Calculations on an indium substitutional in diamond cubic Si in Fd-3m (charge 0, spin 1/2, about Cs symmetry, nucleus: In with 4 Si at 2.52 to 2.60 Å, part of the defect, 2.6 Å from the atom with the most spin) with r²SCAN on HSE06 geometries (remark: the cell is far too small for this state; the isotropic part lacks core polarization; in a test radical the isotropic part was over 25% off the all-electron value) yield a Fermi contact hyperfine parameter a of ¹¹⁵In of -65.6 MHz and an anisotropic ¹¹⁵In hyperfine interaction constant b (A∥ = a + 2b) of 37.1 MHz.
Calculations on a manganese-on-gallium substitution in InGaZnO4 in P2/m (Ga and Zn ordered in rows, charge +2, spin 1, about Cs symmetry, nucleus: In with 6 O at 2.15 to 2.34 Å, 3.61 Å from the atom with the most spin) with DD-PBE0 on HSE06 geometries (remark: the isotropic part lacks core polarization) yield a Fermi contact hyperfine parameter a of ¹¹⁵In of 4.55 MHz and an anisotropic ¹¹⁵In hyperfine interaction constant b (A∥ = a + 2b) of 1.38 MHz.
Calculations on a vacancy on the indium sublattice in zincblende InP in F-43m (charge 0, spin 1/2, about Cs symmetry, nucleus: In with 3 P at 2.59 to 2.60 Å, with the most spin) with HSE (remark: a lower, rearranged state exists; the state is in doubt; the isotropic part lacks core polarization) yield a Fermi contact hyperfine parameter a of ¹¹⁵In of 3818 MHz and an anisotropic ¹¹⁵In hyperfine interaction constant b (A∥ = a + 2b) of 90.3 MHz.
With HSE, we obtain for N on O's site next to interstitial F in bixbyite In2O3 in Ia-3 (charge -1, spin 1/2, about C1 symmetry, nucleus: In with 1 N at 2.13 Å and 5 O at 2.18 to 2.23 Å, 2.13 Å from the atom with the most spin) (remark: a lower, rearranged state exists; the isotropic part lacks core polarization) a Fermi contact hyperfine parameter a of ¹¹⁵In of -203 MHz and an anisotropic ¹¹⁵In hyperfine interaction constant b (A∥ = a + 2b) of -1.92 MHz.
With PBEsol on HSE06 geometries, we obtain for In on Hf's site next to a vacancy of O in monoclinic HfO2 in P21/c (charge +2, spin 1/2, on the O site with 3 Hf at a mean 2.08 Å, about C1 symmetry, nucleus: In with 6 O at 2.09 to 2.22 Å, part of the defect, 2.2 Å from the atom with the most spin) (remark: the isotropic part lacks core polarization) a Fermi contact hyperfine parameter a of ¹¹⁵In of -99.9 MHz and an anisotropic ¹¹⁵In hyperfine interaction constant b (A∥ = a + 2b) of 1.69 MHz.